When tetragonal ScAu5Si (P4/mmm) is calculated with HSE (remark: doubtful: it includes the strain energy of another functional's geometry), the energy of formation is -0.3 eV/atom.
We ran HSE on tetragonal Li2InGaTe4 (I-42m) and found that its energy of formation is -0.7 eV/atom.
We ran DFT-LDA on tetragonal Ti2NbFe2Pd (I4/mmm) (remark: doubtful: it includes the strain energy of another functional's geometry) and found that its energy of formation is -0.4 eV/atom.
When trigonal TiV2S3Se3 (P3m1) is calculated with vdW-DF-cx (remark: doubtful: it includes the strain energy of another functional's geometry), the energy of formation is -1.0 eV/atom.
When rhombohedral C5Sn3 (R3m) is calculated with r²SCAN, the energy of formation is 1.3 eV/atom.
We ran GGA-PBEsol on CsAuCaTe2 (Cmme) and found that its energy of formation is -1.0 eV/atom.
We ran GGA-PBEsol on tetragonal Y3CuZn2 (P4/mmm) and found that its energy of formation is -0.3 eV/atom.
We ran GGA-PBEsol on Sc4CuPd3 (P4/mmm) and found that its energy of formation is -0.7 eV/atom.
We ran HSE on triclinic Ta4AsP7 (P1) and found that its energy of formation is -0.8 eV/atom.
When monoclinic Ge4C (C2/m) is calculated with DFT-LDA, the energy of formation is 0.4 eV/atom.
We ran r²SCAN on Hf3S (R-3c) and found that its energy of formation is -0.7 eV/atom.
We ran HSE on orthorhombic Co4HfZrGe4 (Cmmm) and found that its energy of formation is -0.3 eV/atom.